Simulation summary

CdBeO2 in I-42d by DD-PBE0 => calculated E_gap 3.2 eV